SrLa2S2F4 [#139] by r2SCAN => electron effective mass m* 0.58 m_0
TaNb3Pt4Si4 [#6] by PBEsol => mean atomic volume 15.0 Å^3/atom